B8 AlAs, -2.4% isotropic strain within the (0001) plane
functional: r²SCAN
lowest ω_opt(Γ) (< 0 if imaginary): 159.2 1/cm

FrNaCuPo2 (space group I-4m2)
functional: PET-MAD-S 1.6 (machine-learned potential)
remark: doubtful: it relaxed to a cell whose proportions differ from the given one's by over 8%
lowest ω_opt(Γ) (< 0 if imaginary): 25.49 1/cm

In3AlAs2Sb2 (space group No. 35), uniaxial strain ∥ [010]: -0.5%
functional: BEEF-vdW
lowest ω_opt(Γ) (< 0 if imaginary): 41.46 1/cm

Mg2La2Ag3AuAl2 (space group No. 5)
functional: GGA-PBEsol
lowest ω_opt(Γ) (< 0 if imaginary): 53.26 1/cm

Sr4SeS2Te (space group No. 47)
functional: PET-MAD-S 1.6 (machine-learned potential)
lowest ω_opt(Γ) (< 0 if imaginary): 60.90 1/cm

MoO3-II (space group No. 11), uniaxial strain ∥ [001]: -0.75%
functional: r²SCAN+rVV10
lowest ω_opt(Γ) (< 0 if imaginary): 100.5 1/cm

In5PAs2Sb2 (space group No. 44)
functional: PET-OMat-S (machine-learned potential)
lowest ω_opt(Γ) (< 0 if imaginary): 38.89 1/cm

Ta2Si (space group No. 164)
functional: DFT-LDA
lowest ω_opt(Γ) (< 0 if imaginary): 121.5 1/cm

Mg2Zn3Se4Te (space group No. 160)
functional: r²SCAN
lowest ω_opt(Γ) (< 0 if imaginary): 29.21 1/cm

kawazulite (Bi2Te2Se), uniaxial strain ∥ [1-100]: +3%
functional: GFN1-xTB (tight binding)
lowest ω_opt(Γ) (< 0 if imaginary): 33.98 1/cm

Sc3In3ZrSe8 (space group No. 166)
functional: r²SCAN
lowest ω_opt(Γ) (< 0 if imaginary): 24.36 1/cm

Ta3Ir (space group No. 223)
functional: MACE-MPA-0 (machine-learned potential)
lowest ω_opt(Γ) (< 0 if imaginary): 77.96 1/cm

Be2HgZnSe4 (space group Cm), +1.8% shear strain between [100] and [010]
functional: r²SCAN
lowest ω_opt(Γ) (< 0 if imaginary): 28.55 1/cm
mean electronic dielectric constant ε∞: 6.851
directionally averaged long-wavelength refractive index: 2.618

ordered Mo0.5W0.5Si2 (space group No. 65)
functional: r²SCAN
lowest ω_opt(Γ) (< 0 if imaginary): 185.8 1/cm

Sc3Ag2Zn (space group P4/mmm)
functional: MACE-MPA-0 (machine-learned potential)
lowest ω_opt(Γ) (< 0 if imaginary): 76.92 1/cm

Ca4O3S (space group No. 121), under 12 GPa pressure
functional: GGA-PBEsol
lowest ω_opt(Γ) (< 0 if imaginary): 169.8 1/cm
mean electronic dielectric constant ε∞: 4.251
directionally averaged long-wavelength refractive index: 2.062
refractive index difference ne − no: -0.072